DFT results

Calculations on an O atom (bonded to 2 Ga and 1 Zn; 3.37 Å from the defect) at an O vacancy holding one H (charge +1; as H on metal; the missing O was bonded to 1 Ga and 3 Zn; nearest metals Ga at 1.8 Å, Zn at 1.9 Å, Zn at 2.9 Å, Zn at 3.1 Å and Ga at 3.3 Å) in amorphous InGaZnO4 (cooled at 3 K/ps) with r2SCAN (remark: not checked against measurements; a learned potential made the glass; includes a lasting rearrangement of the glass; without the cell's charged background, about 0.2 eV higher per unit of positive charge; with the core hole its sign may differ) yield an initial-state O 1s binding-energy shift (relative to its element's mean in the defect-free film) of 0.68 eV and an initial-state O 1s binding-energy shift (relative to the same atom without the defect) of 0.19 eV.